r²SCAN gives the (1 0 -2) surface plane of Ca2FeIrO6 [P2_1/c] a surface energy σ of 1.41 J/m2.

derived from AMSET without the carriers' screening of phonons (r2SCAN's bands fitted to HSE06's, with spin-orbit coupling), and from the phonons' Boltzmann equation (r2SCAN+rVV10) predicts that Al2SiTe [I-42d] has a maximum n-type thermoelectric figure of merit at 900 K (κ_L scaled from 300 K) of 0.501.

r²SCAN gives Ba2Nb5O9 [P4/mmm] a bandwidth of hyperbolic dispersion of 0.46 eV, a C* value in CIELAB colour space of 14, a CIELAB L* of 64, a color coordinate a* of -1, a b* (yellowness/blueness) of 14 and a plasma energy (minimum over polarisation directions) of 1.24 eV.

r²SCAN gives La2In3Sn3 [Pmmm] a mean atomic volume of 27.4 Å3/atom.

HSE06 gives Tm2Te3 [Fddd] (remark: 4f levels left out) a calculated direct band gap of 1.09 eV.

r²SCAN predicts that the (0001) surface of Sc2V4O9 [P-3c1] has a surface energy σ of 1.53 J/m2.

r2SCAN+rVV10 gives Sc5P3 [P6_3/mcm] (wavelength: 520, thickness: 10) a plasma energy (minimum over polarisation directions) of 2.11 eV, a plasma frequency anisotropy ω_p,mid/ω_p,max along the principal axes of 0.67, a R(520 nm) of 32 %, a negative of the ratio of the real to the imaginary part of the permittivity at 520 nm of 0.00, a CIELAB L* of 67 and a color coordinate a* of 8.

HSE06 gives K2MgGeTe4 [I-42m] a calculated direct band gap of 1.43 eV.

r2SCAN with the coupling to phonons gives ScCuGa5 [P4/mmm] an electronic heat capacity coefficient γ_el (r2SCAN functional) of 9.41 mJ/(mol K²).

r²SCAN gives the (221) surface of B2 ScRh [Pm-3m] a vacuum work function of 3.42 eV.

r²SCAN gives HfZn4 [Imma] a mean atomic volume of 15.6 Å3/atom.

a symmetry test for piezoelectricity predicts that InCrTeO6 [P-31c] has a largest ratio of the squared effective piezoelectric coefficient e31,f to the absolute permittivity of 0.0 GPa, a hydrostatic piezoelectric coefficient d_h of 0.0 pC/N, a largest shear component of the piezoelectric tensor d_ij of 0.0 pC/N and a maximum thickness-shear electromechanical coupling coefficient k² of 0.0 %.

r2SCANh gives CdAl4P4Se [R3m] a high-frequency relative permittivity of 6.95, a frequency of the lowest Γ-point optical mode of 43 1/cm and a max. Gamma-point phonon frequency (incl. LO/TO splitting) of 486 1/cm.

r2SCANh predicts that Er3Al5O12 garnet (remark: 4f moments left out) has a magnetic moment of 0.00 μ_B/atom.

r²SCAN predicts that the (11-23) surface plane of MnCo3Si4 [R3] has a surface energy σ of 1.94 J/m2.

Boltzmann equation in r2SCAN+rVV10 gives RbLiSe [P4/nmm] an off-diagonal share of the lattice thermal conductivity at 300 K from r2SCAN Boltzmann transport of 3.59 %, an anisotropy factor κ_lat(max)/κ_lat(min) at T = 300 K from the BTE with the r2SCAN meta-GGA of 1.92, a minimum principal component of κ_ph(300 K) from the BTE at the r²SCAN level of 1.44 W/(m K), a mean relative phonon linewidth at 300 K (BTE, r2SCAN) of 2.64 % and an average lattice thermal conductivity at 300 K (r2SCAN+rVV10) of 2.3 W/(m K).